monoclinic AlO4Sb (P2/c) by DFT (PBE) → calculated energy band gap 1.96 eV
cubic CrSbTe (P213) by DFT (PBE) → volume per atom 24.6 A^3/atom
orthorhombic B4LiY (Cmmm) by DFT (PBE) → magnetization M 0.00 μ_B/atom
orthorhombic O3SbTl (Pbcm) by r2SCAN+rVV10 → magnetization M 0.00 μ_B/atom
triclinic F6FeZr (P-1) by r2SCAN+U → ρ_calc 3.49 g/cm^3, ΔE vs. competing phases 20 meV per atom
trigonal Ba3O9SrTa2 (P-3m1) by GW (G0W0@r2SCAN) → calculated energy band gap 5.55 eV
orthorhombic Ir2Lu7Se2 (Imm2) by DFT (PBE) → heat of formation -1.03 eV per atom
monoclinic CuF6MnNa2 (P21/c) by DFT (r2SCAN) → volume per atom 12.1 A^3/atom